Calculated properties

| Compound | Space group | Theory | Incompressibility [GPa] | experimental value |
|---|---|---|---|---|
| rubidium fluoride | Pm-3m | SevenNet-0 (machine-learned potential) | 22 | RbF (rocksalt, Fm-3m): bulk modulus = 26.2 GPa (293 K) |